First-principles data

r-Al2Ti, (001) biaxial strain, ε∥ = +3%, ε⊥ = 0
functional: DFT (PBEsol)
electronic density of states near the Fermi level (within about 0.4 eV): 0.486 states/eV per atom
ΔE vs. the undeformed cell: 22.18 meV per atom
mean biaxial stress (tension positive): 7.255 GPa

IrMnPt6 [I4/mmm, tetragonal], (001) biaxial strain, ε∥ = +2.4%, ε⊥ = 0
functional: r2SCAN+rVV10
electronic density of states near the Fermi level (within about 0.4 eV): 1.039 states/eV per atom
highest spin moment of any atom: 4.337 Bohr magnetons

BaGa2In2O7 [R32, rhombohedral]
functional: SevenNet-l3i5 (machine-learned potential)
volume per atom: 20.8 Å³/atom

La2MgO6Zr [R-3, rhombohedral], under biaxial strain of +1% in the (0001) plane
functional: DFT (PBEsol)
energy at which optical absorption first reaches 10 per micrometre: 4.623 eV
reflectance at 589 nm: 15.83 %
refractive index n (λ = 589 nm): 2.321
Im(ñ) at 589 nm: 0.000
refractive index n (λ = 193 nm): 2.502
Im(ñ) at 193 nm: 1.060

FeNiPdV [P2/m, monoclinic]
functional: DFT (r2SCAN)
remark: doubtful; without LO-TO splitting
top zone-centre optical mode: 274 cm⁻¹

BrPPbSr [R3m, rhombohedral]
functional: mBEEF
reciprocal of the direction-averaged inverse hole effective mass: 0.966 m_0

TaS2 (tantalum(IV) sulfide), ultrathin sheet
functional: DFT (PBEsol)
electron work function: 5.09 eV

L21 Co2FeIn
functional: DFT (PBEsol)
electronic density of states near the Fermi level (within about 0.2 eV): 0.348 states/eV per atom
average Fermi velocity: 5.508 10⁵ m/s
electron spin polarization in an energy window around EF: 22.18 %
polycrystalline shear modulus in the Voigt-Reuss-Hill approximation: 69.42 GPa
aggregate Young's modulus Y (VRH): 185.2 GPa
C11: 238.2 GPa

MnNb2Se4 [C2/m, monoclinic], magnetic moments reversed on every other (110) plane
functional: DFT (r2SCAN)
remark: doubtful: it includes the strain energy of another functional's geometry
total energy relative to the ferromagnetically initialized calculation: 18.65 meV per Mn atom

Al5Ir6Li [Cmmm, orthorhombic], +1.5% [001] uniaxial strain, lateral dimensions fixed
functional: DFT (PBEsol)
remark: doubtful
ΔE vs. the undeformed cell: 3.478 meV per atom

MoNbTi6 [P4/mmm, tetragonal]
functional: r2SCAN+rVV10
electronic density of states near the Fermi level (within about 0.2 eV): 1.343 states/eV per atom

Fe2NpSi2 [I4/mmm, tetragonal], (001) biaxial strain, ε∥ = +4.5%, ε⊥ = 0
functional: SCAN+rVV10
remark: doubtful
electronic density of states near the Fermi level (within about 0.2 eV): 1.058 states/eV per atom
electron spin polarization in an energy window around EF: -53.47 %
highest spin moment of any atom: 3.511 Bohr magnetons

C6MoSi4W [P3m1, trigonal]
functional: vdW-DF2
remark: doubtful: it includes the strain energy of another functional's geometry
formation enthalpy: 0.09 eV atom⁻¹

Pd3Se6SnTe2 [P1, triclinic]
functional: PET-OMAD-S (machine-learned potential)
formation enthalpy: -0.32 eV atom⁻¹

Cu3FeTa4 [P4/mmm, tetragonal]
functional: hybrid DFT (HSE06)
electronic density of states near the Fermi level (within about 0.2 eV): 0.778 states/eV per atom

Cu3SbTe4 [I-42m, tetragonal], under biaxial strain of +1% in the (001) plane
functional: DFT (r2SCAN)
unit-cell parameter a: 6.138 Å
length of lattice vector c: 11.94 Å
ρ: 6.077 g/cm3
mean nearest-neighbour (NN) spacing: 2.603 Å
shortest Sb–neighbor distance in the first coordination shell: 2.849 Å
longest Sb–neighbour distance in the first coordination sphere: 2.849 Å